Computed values

[DFT-PBEsol] Zr5Fe4Co in P4/mmm, (110) surface, 6.6 Å thick layer: surface energy per unit area = 2.17 J/m2